First-principles data

Within PBEsol ΔSCF on r2SCAN+rVV10 geometries, a surface Co atom (bonded to 9 Co, and to In of the adsorbate; level with the adsorbate-free surface's top heavy atom; one of 3 alike) beside reacted InMe3 (split into CH3In (on Co) and 2 × CH3 (on Co)) on pristine Co(0001) (coverage 1.19 per nm²) (remark: its lab check passed, but had no case like this; other products may be lower; about the mean of a spin-split line) is found to have a XPS chemical shift of Co 2p3/2 from the substrate component of -0.20 eV. The etch step (*O)2Si(CH3)2 + H2O(g) → (*O)2Si(CH3)(OH) + CH4(g) (H2O replacing CH3) on amorphous SiO2 with 4.1 Si-CH3 per nm² (at the Si that starts bonded to O at 1.64, O at 1.65, C at 1.84 and C at 1.85 Å, whose 1.85 Å bond breaks, 1.45 nm² cell) was studied in HSE06-D3(BJ)//r2SCAN+rVV10 (remark: may include the release of crowding strain; one patch of a glass that a learned potential made; one site of one small amorphous model), where its theoretical gap between the highest occupied and lowest unoccupied levels of the thin slab, surface states included, after the step and loss of any gaseous product equals 7.33 eV, its top of the slab's occupied states relative to vacuum at the end of the step, with any evolved gas removed equals -8.50 eV and its vacuum-referenced energy of the slab's lowest unoccupied state after reaction and desorption of any volatile product equals -1.18 eV. Within rev-vdW-DF2 on r2SCAN+rVV10 geometries, one Bi atom on free-standing monolayer 1H-WSe2 with one Se vacancy in the upper face (remark: not checked against measurements) is found to have an out-of-plane diffusion barrier across the sheet from the top side, from the landing site of 7.41 eV and a crossing barrier from the lower face to the upper face, with the landed adatom as initial state of 4.74 eV. Ag/Ag(111), single adatom at a B-type step was studied in transition-state theory on r2SCAN+rVV10 (remark: this method missed its lab check on barriers), where its per-path rate constant for interlayer hopping down the step at 25 °C equals 340000 s⁻¹, its per-path rate constant for interlayer hopping down the step at 100 °C equals 7.3e+06 s⁻¹, its per-path rate constant for interlayer hopping down the step at 250 °C equals 2.4e+08 s⁻¹ and its per-path rate constant for interlayer hopping down the step at 400 °C equals 1.6e+09 s⁻¹. Within DFT (PBEsol), cubic Ge6 Lu4 Rh7 (Im-3m) (r2SCAN structure) is found to have a ρλ at constant λ of 21.0 ×10⁻¹⁶ Ω m². Within HSE06+D3(BJ)//r2SCAN+rVV10, a 2-atom Mo nanocluster on a single-layer 1T-HfS2 nanosheet (lowest form found, unreacted with the surface) (remark: the same calculation in r2SCAN+rVV10 missed its lab check; rests on an intact structure that is metastable against reacting with the surface) is found to have an energy gain per atom on clustering of isolated adatoms (positive if clustering is favorable) of -0.43 eV, a reaction energy for cluster(N) → cluster(N−1) + isolated adatom, all adsorbed of -0.86 eV and a binding energy per atom relative to free atoms (positive = bound) of 2.88 eV. gaseous AlFCl2⁻ (doublet, anion of: dichlorofluoroaluminium) was studied in ωB97X-D3(BJ), where its harm. freq. (mode 1/6, ascending) equals 130 cm-1, its harm. freq. (mode 2/6, ascending) equals 174 cm-1, its harm. freq. (mode 3/6, ascending) equals 232 cm-1, its harm. freq. (mode 4/6, ascending) equals 400 cm-1, its harm. freq. (mode 5/6, ascending) equals 447 cm-1 and its harm. freq. (mode 6/6, ascending) equals 728 cm-1. a two-atom system of uncharged As and Pd in free space (lowest electronic state found, classical scattering by the repulsive part of the potential, by centre-of-mass energy) was studied in scalar-relativistic Hartree-Fock (remark: not checked against measurements), where its σ_m at 100 eV equals 4.42 Å², its σ_m at 300 eV equals 2.89 Å², its σ_m at 1000 eV equals 1.58 Å² and its σ_m at 3000 eV equals 0.833 Å². The reaction [C6H5S]* + MoO2Cl2 → Cl* + [C6H5S]MoO2Cl at a full inhibitor layer of benzenethiol (bound by PhSH + NH2* → C6H5S* + NH3; 3.4 per nm²), less one molecule per cell, on amorphous Si3N4 with 4.3 NH2 and 4.3 NH per nm² (1.16 nm² cell) was studied in optB88-vdW//r2SCAN+rVV10 (remark: not checked against measurements; its edge-sharing tetrahedra may be unusually reactive; one patch of a glass that a learned potential made; the slab has a lower form), where its transition-state level, with the zero of energy at the separated reactants equals 0.96 eV, its transition-state energy relative to the adsorbed state equals 2.03 eV, its reaction energy to the adsorbed products, relative to the separated reactants equals -0.79 eV and its ΔE_rxn (separated reactants → separated products) equals 0.23 eV. Within r2SCAN-D4/SMD//B3LYP-D4, the oxidation of the Ge–H bond in the Ge cluster model GeH(GeH3)2-H by H2O2 in aqueous solution (4 further explicit waters, etchant at 1 mol/L, one-step oxidation) (remark: this method missed its lab check) is found to have a relative Gibbs energy of the pre-reactive complex (25 °C, separated reactants as zero) of 27.0 kJ mol⁻¹, a G(TS) − G(separated reactants) at 25 °C for the step that forms Ge–O and H–O, breaks Ge–H and O–O and transfers 3 H of 88.4 kJ mol⁻¹ and a G(product complex) − G(separated reactants) at 25 °C of -335.1 kJ mol⁻¹. Within DD-r2SCAN, interstitial Ti in wurtzite GaN (P63mc) (net spin 1 μB at charge +3 and 2 μB at charge +2) is found to have an E(3+/2+) - E_VBM of 2.04 eV and an E_CBM - E(3+/2+) of 1.65 eV. Within LAK on r2SCAN geometries, an In atom (neighbours O at 2.10, 2.11, 2.13, 2.16 and 2.35 Å; nearest metal Ga at 3.27 Å; 2.56 Å from the defect) at an O vacancy (charge +2; the missing O was bonded to 3 In and 1 Ga; nearest metals In at 2.2 Å, Ga at 2.4 Å, In at 2.4 Å, In at 2.6 Å and Ga at 3.4 Å) in a-InGaZnO4 (remark: such values missed their lab check, which had only other elements; a learned potential made the glass) is found to have a C_Q (e²qQ/h) of ¹¹⁵In of -139 MHz and an asymmetry parameter η of the electric field gradient tensor of 0.22. Within DD-r2SCAN, a W-on-Hf substitution (WHf) in monoclinic HfO2 (P21/c) (net spin 1 μB at charge +1 and 2 μB at charge 0) (remark: such barriers missed their lab check, and real ones can be far lower) is found to have a classical barrier for electron capture at charge state +1 (configuration-coordinate diagram) of 0.77 eV and a Marcus-theory energy barrier to electron capture, initial charge +1 of 0.78 eV. gaseous i-Si4H10⁺ (doublet, cation of: isotetrasilane) was studied in ωB97X-D3(BJ), where its Si–H distance (center to ligand) equals 1.481 Å, its shortest Si-Si distance (center to ligand) equals 2.340 Å, its longest Si-Si distance (center to ligand) equals 2.431 Å, its smallest H-Si-Si angle (at the central atom) equals 108 degrees, its largest H-Si-Si angle (at the central atom) equals 120 degrees and its smallest Si-Si-Si angle (at the central atom) equals 78 degrees. Mg on Si's site next to a vacancy of C in 4H-SiC (P63mc) (4H polytype, charge -1, spin 1/2, on the hexagonal site of C and the quasi-cubic site of Si, about Cs symmetry, nucleus: Si with 3 C at 1.88 Å, with the most spin) was studied in PBEsol on HSE06 geometries, where its N↑ − N↓ in the atom's Voronoi cell equals 0.332 electrons. Mg(H2O)6²⁺ (aq) (octahedral, singlet) was studied in B3LYP-D4/C-PCM with no outer waters, where its highest normal-mode frequency (harmonic) equals 3839 cm-1. gaseous AlH2(NCO) (name: dihydrido(isocyanato)aluminium) was studied in binary-encounter-Bethe (BEB) theory on Hartree-Fock orbitals with an ωB97M-V threshold (remark: not checked against measurements), where its peak total electron-impact ionisation cross-section equals 7.54 Å² and its electron ionization (EI) cross-section peak energy equals 78 eV. Within r2SCAN+rVV10, free-standing α-Ga2O3 in the corundum structure (R-3c, (11-20) slab, thickness = 6 cation layers) (indexed on a 5.0 × 5.0 × 13.4 Å cell, with 4 H2O taken up on each face per 39 Å² cell) (remark: not checked against measurements; some molecules are loosely bound and turn easily; sensitive to the arrangement of H) is found to have a mean cation Bader charge Q_B in cation layer 1 from the higher-vacuum-level side of 1.99 e, a mean cation Bader charge Q_B in cation layer 2 from the higher-vacuum-level side of 1.98 e, a mean cation Bader charge Q_B in cation layer 3 from the higher-vacuum-level side of 1.98 e, a mean cation Bader charge Q_B in cation layer 4 from the higher-vacuum-level side of 1.98 e, a mean cation Bader charge Q_B in cation layer 5 from the higher-vacuum-level side of 1.98 e and a mean cation Bader charge Q_B in cation layer 6 from the higher-vacuum-level side of 1.99 e. Within PBE0-D3(BJ)//ωB97X-D3(BJ), gaseous IrOBr4 (name: tetrabromooxoiridium) (remark: not checked against measurements) is found to have an adiabatic ionization energy (AIE) including structural rearrangement of the cation of 9.24 eV, a vertical electron affinity of 3.80 eV, an adiabatic electron affinity of 4.36 eV and a vertical detachment energy (VDE) of the anion of 4.67 eV. the surface reaction [Mo(CH3C(CH2)(CH3)N)((CH3)3CN)]_ad → [Mo((CH3)3CN)]_ad + [CH3C(CH2)(CH3)N]_ad on the (110) facet of Mo was studied in harmonic transition-state theory on rev-vdW-DF2 (remark: this method missed its lab check on barriers; a ligand is bound by another atom than usual; the saddle has no imaginary mode on a rigid slab; the barrier may be too low, as DFT didn't follow the whole path), where its log10 k_f(200 °C) in s⁻¹ equals 3.9, its log10 k_f(300 °C) in s⁻¹ equals 5.5 and its log10 k_f(400 °C) in s⁻¹ equals 6.7. anatase TiO2 with 2 V for Ti and 2 N for O in 8 formula units (lowest arrangement found, stress-free, space group P21, the ideal anatase cell's axes a ≤ b) was studied in DFT (PBEsol) (remark: not checked against measurements), where its lattice constant a equals 3.792 Å, its b equals 3.792 Å, its unit-cell dimension c equals 9.359 Å, its cell volume per formula unit equals 33.64 Å3 and its largest departure of a unit-cell angle from 90° equals 0.2 degrees. Within RPBE//r2SCAN+rVV10, the reaction O(surface) + F2(g) → 2 F(surface) + 1/2 O2(g) on anatase TiO2(101) following replacement of oxygen by fluorine on the bare surface, 5.2 O/nm² removed and 2 F added per O (1.16 nm² cell) (remark: not checked against measurements) is found to have a mean energy of reaction for building up this coverage from zero of -4.08 eV. Within harmonic transition-state theory on rev-vdW-DF2, the reaction AlH(acac)* → Al(acac)* + H* on Ru(0001) (acac: acetylacetonate) (remark: this method missed its lab check on barriers) is found to have a log10 k_f(200 °C) in s⁻¹ of 13.0, a log10 k_f(300 °C) in s⁻¹ of 13.1, a log10 k_f(400 °C) in s⁻¹ of 12.9 and a lg(k_rev/s⁻¹) at 300 °C, site-normalised, unit coverages of 13.0. the (21-32) twin boundary in AlB2-type TiB2 was studied in r2SCAN + Landauer transport (remark: this method missed its lab check on pure metals' clean boundaries), where its specific resistance equals 3.19 fΩ m², its ⟨R⟩, average electron reflection probability equals 51.8 % and its ballistic Landauer conductance per unit area equals 0.1621 ×10¹⁵ S/m².